Calculated properties

compound  symmetry  case  method  remark  result
LaAu₂  P6/mmm, no. 191  -  WC  -  volume per atom 23 Å³ per atom
MgNiFe₄O₈  R3m, no. 160  -  WC  -  N(E) within ~0.4 eV of EF 0.411 states/eV per atom; spin polarization around the Fermi energy -14.77 %; largest local spin magnetic moment μ_spin 3.824 Bohr magnetons
WReSe4  P-6m2  -  PBE+D3(BJ)  -  D_calc 9.664 g cm⁻³; average distance from each atom to its closest neighbor 2.530 Å; a-axis lattice constant 3.278 Å; avg. NN distance at the Re site (6 neighbors) 2.523 Å
ordered PtGe₀.₂₅Si₀.₇₅  Cmc2₁, no. 36  -  TPSS  -  N(E) within ~0.4 eV of EF 0.258 states/eV per atom
Ti2Ga2SnGe  P4mm  -0.5% uniaxial strain along [110]  LDA  -  calculated bandgap 0.0 eV
ordered AlAs₀.₅Sb₀.₅  R3m, no. 160  external pressure of 2 GPa  PET-OMat-S (machine-learned potential)  -  elastic stiffness coefficient c44 28.37 GPa
GaB3N2P2  Cm  -  PET-OMAD-S (machine-learned potential)  doubtful: it includes the strain energy of another functional's geometry  heat of formation -0.3 eV atom⁻¹
Zr₂HfC₃  I4/mmm, no. 139  keeping the Zr₂TaC₃ lattice  PBE  -  N(E) within ~0.2 eV of EF 0.138 states/eV per atom; direction-averaged Drude plasma frequency 3.040 eV; in-plane Drude plasma frequency 3.009 eV; free-carrier plasma energy in the c direction 3.100 eV; ⟨ρλ⟩ (orientational average) 33.00 10⁻¹⁶ Ω m²; in-plane ρ0 × λ (⊥ c) 33.66 10⁻¹⁶ Ω m²